Relaxed structures from a DFT study of one Sn atom on free-standing monolayer 1H-MoTe2 with one Mo vacancy

They can include metastable forms and reference structures, such as a clean host or a free molecule. Learned potentials proposed many of the starting structures, and made any amorphous part.

A slab (Mo20SnTe42), relaxed in r2SCAN+rVV10:
63
Lattice="15.928 3.0653 0 -10.6187 12.2614 0 0 0 18" pbc="T T F"
Te 7.049 2.042 6.383
Te -1.778 5.125 6.393
Te 1.773 5.103 6.412
Te 5.312 5.092 6.401
Te 8.866 5.104 6.396
Te 12.434 5.078 6.441
Te -3.568 8.202 6.388
Te -0.009 8.162 6.387
Te 3.561 8.198 6.39
Te 7.078 8.177 6.395
Te 10.633 8.154 6.391
Te -1.76 11.244 6.39
Te 1.785 11.245 6.408
Te -5.344 11.258 6.436
Te 8.825 11.252 6.439
Te -0.014 14.298 6.402
Te 3.5 2.026 6.456
Te 5.315 11.277 6.458
Te 0.002 1.983 6.704
Te 3.607 14.329 6.709
Te -9.029 11.34 6.826
Mo 5.296 3.046 8.218
Mo 8.807 3.05 8.182
Mo -0.005 6.128 8.206
Mo 7.088 6.129 8.184
Mo 10.645 6.11 8.203
Mo -3.549 6.167 8.181
Mo 3.553 6.163 8.179
Mo -5.316 9.206 8.225
Mo -1.78 9.196 8.179
Mo 1.757 9.179 8.18
Mo 5.329 9.211 8.217
Mo 8.865 9.162 8.187
Mo -3.519 12.273 8.188
Mo 0.007 12.254 8.21
Mo 12.274 3.05 8.267
Mo -1.822 3.177 8.263
Mo 1.861 3.157 8.297
Mo 3.515 12.13 8.302
Mo 7.095 12.164 8.319
Mo -6.998 12.301 8.318
Te 7.069 2.041 10.003
Te 5.319 5.121 9.979
Te 8.85 5.101 9.978
Te 12.392 5.105 10.042
Te -1.81 5.216 10.034
Te 1.814 5.228 10.034
Te -3.532 8.189 9.997
Te -0.016 8.178 9.982
Te 3.545 8.185 9.986
Te 7.096 8.153 9.991
Te 10.637 8.155 9.984
Te 1.698 11.144 10.041
Te 8.918 11.143 10.044
Te -5.207 11.234 10.046
Te -1.768 11.226 9.987
Te -0.113 14.282 10.031
Te 3.567 2.081 10.098
Te 5.304 11.189 10.1
Te 0.006 2.475 10.245
Te 3.175 14.081 10.249
Te -8.475 11.019 10.311
Sn 15.912 3.08 11.617

A slab (Mo20SnTe42), relaxed in r2SCAN+rVV10:
63
Lattice="15.928 3.0653 0 -10.6187 12.2614 0 0 0 18" pbc="T T F"
Te -1.77 5.157 6.242
Te 1.724 11.203 6.233
Te 5.317 11.218 6.216
Te 8.86 11.223 6.24
Te -0.035 14.28 6.21
Te 7.034 2.056 6.308
Te 5.306 5.102 6.289
Te 8.862 5.093 6.275
Te 12.463 5.094 6.328
Te 7.104 8.149 6.268
Te -3.563 8.176 6.275
Te -0.031 8.172 6.272
Te 3.543 8.164 6.271
Te 10.648 8.158 6.264
Te -5.35 11.235 6.253
Te -1.814 11.251 6.267
Te 3.53 14.246 6.277
Te 3.471 2.05 6.428
Te 1.756 5.118 6.37
Te -8.945 11.261 6.378
Te 0.033 2.026 6.52
Mo 12.314 2.962 8.049
Mo 5.328 9.205 8.042
Mo 3.518 12.151 8.021
Mo 7.086 12.176 8.048
Mo -0.019 12.27 8.046
Mo 8.865 3.04 8.068
Mo 5.309 3.118 8.134
Mo -1.749 3.245 8.114
Mo -3.527 6.13 8.08
Mo 7.086 6.112 8.08
Mo 10.624 6.127 8.064
Mo -0.076 6.166 8.109
Mo 3.592 6.161 8.106
Mo -5.335 9.203 8.066
Mo -1.796 9.214 8.06
Mo 1.746 9.177 8.062
Mo 8.881 9.189 8.054
Mo -7.034 12.18 8.13
Mo -3.583 12.251 8.081
Mo 1.79 3.188 8.261
Te 12.416 5.066 9.816
Te 7.1 8.181 9.844
Te -8.905 11.174 9.833
Te 3.569 14.25 9.763
Te -0.051 1.942 9.881
Te 3.621 1.967 9.938
Te 7.103 2.041 9.878
Te 5.346 5.147 9.93
Te 8.875 5.093 9.862
Te 1.762 5.365 9.936
Te -3.561 8.186 9.857
Te -0.045 8.24 9.878
Te 3.573 8.239 9.86
Te 10.625 8.159 9.865
Te -5.289 11.185 9.925
Te 1.746 11.234 9.851
Te 5.301 11.227 9.851
Te 8.851 11.219 9.87
Te -1.785 11.253 9.855
Te -0.015 14.267 9.895
Te -1.804 5.18 9.971
Sn 1.608 3.178 11.79

A slab (Mo20SnTe42), relaxed in r2SCAN+rVV10:
63
Lattice="15.928 3.0653 0 -10.6187 12.2614 0 0 0 18" pbc="T T F"
Te 3.3 14.131 6.19
Te 12.438 5.116 6.437
Te 1.718 11.136 6.374
Te 5.365 11.224 6.438
Te -0.092 14.263 6.38
Te 7.019 2.013 6.495
Te -1.758 5.075 6.516
Te 5.294 5.05 6.516
Te 8.848 5.075 6.478
Te -0.017 8.1 6.487
Te 3.541 8.141 6.483
Te 7.084 8.134 6.466
Te 10.628 8.146 6.46
Te -3.566 8.161 6.489
Te -5.377 11.232 6.55
Te -1.802 11.193 6.465
Te 8.849 11.224 6.51
Te 3.486 1.99 6.617
Te 1.758 5.021 6.561
Te 0.009 1.796 6.884
Te -9.041 11.327 6.874
Mo 12.273 3.049 8.137
Mo 3.493 12.117 8.141
Mo 0.019 12.236 8.206
Mo 8.823 3.011 8.26
Mo -3.558 6.119 8.277
Mo -0.002 6.094 8.334
Mo 3.546 6.119 8.299
Mo 7.079 6.104 8.277
Mo 10.65 6.096 8.254
Mo 8.862 9.137 8.266
Mo -5.316 9.174 8.324
Mo -1.773 9.155 8.273
Mo 1.741 9.164 8.26
Mo 5.329 9.191 8.259
Mo -3.532 12.237 8.289
Mo 5.295 3.025 8.355
Mo -1.808 3.094 8.36
Mo 7.111 12.169 8.359
Mo 1.835 3.085 8.472
Mo -7.013 12.267 8.466
Te 3.811 14.43 9.415
Te 8.864 5.072 10.046
Te -1.724 11.218 10.043
Te 1.77 11.234 10.022
Te 0.021 14.261 10.015
Te 7.109 2.008 10.105
Te 12.374 5.005 10.056
Te -1.819 5.148 10.13
Te 5.326 5.111 10.1
Te -3.528 8.149 10.09
Te 10.624 8.114 10.068
Te -0.003 8.171 10.09
Te 3.547 8.19 10.059
Te 7.078 8.151 10.065
Te 8.89 11.127 10.12
Te 5.243 11.234 10.058
Te 3.587 2.042 10.249
Te 1.81 5.195 10.172
Te -5.195 11.191 10.161
Te -0.018 2.399 10.445
Te -8.525 11.001 10.442
Sn 5.114 15.184 11.81

A slab (Mo20SnTe42), relaxed in r2SCAN+rVV10:
63
Lattice="15.928 3.0653 0 -10.6187 12.2614 0 0 0 18" pbc="T T F"
Te -1.792 5.188 7.145
Te -7.009 8.111 7.149
Te -5.219 11.211 7.149
Te 1.705 11.178 7.142
Te -0.1 14.272 7.148
Te 3.522 2.046 7.228
Te 7.045 2.035 7.203
Te 0 2.271 7.21
Te 5.294 5.124 7.214
Te 8.837 5.094 7.21
Te 12.395 5.094 7.224
Te 1.789 5.214 7.153
Te -3.538 8.179 7.209
Te -0.006 8.17 7.207
Te 3.551 8.212 7.194
Te 7.088 8.176 7.21
Te 10.632 8.15 7.201
Te -8.648 11.135 7.21
Te -1.757 11.232 7.204
Te 5.317 11.262 7.223
Te 3.328 14.182 7.213
Sn 0.008 0.006 9
Mo 8.819 3.03 9
Mo 12.17 3.023 9
Mo 5.295 3.074 9
Mo -1.843 3.255 9
Mo 1.828 3.272 9
Mo -3.53 6.136 9
Mo -0.014 6.123 9
Mo 7.078 6.132 9
Mo 10.613 6.115 9
Mo 3.521 6.194 9
Mo -5.317 9.197 9
Mo -1.765 9.198 9
Mo 1.757 9.202 9
Mo 5.319 9.209 9
Mo 8.885 9.192 9
Mo 3.403 12.092 9
Mo 7.218 12.112 9
Mo -6.87 12.223 9
Mo -3.519 12.237 9
Mo 0.017 12.261 9
Te 3.522 2.046 10.772
Te 7.045 2.035 10.797
Te 0 2.271 10.791
Te 5.294 5.125 10.786
Te 8.837 5.094 10.79
Te 12.395 5.094 10.776
Te 1.789 5.214 10.847
Te -3.538 8.179 10.791
Te -0.006 8.17 10.794
Te 3.551 8.212 10.806
Te 7.088 8.176 10.79
Te 10.632 8.15 10.799
Te -8.647 11.135 10.79
Te -1.757 11.232 10.796
Te 5.317 11.262 10.777
Te 3.328 14.182 10.788
Te -1.792 5.188 10.855
Te -7.009 8.111 10.852
Te -5.219 11.211 10.851
Te 1.705 11.178 10.858
Te -0.1 14.272 10.852
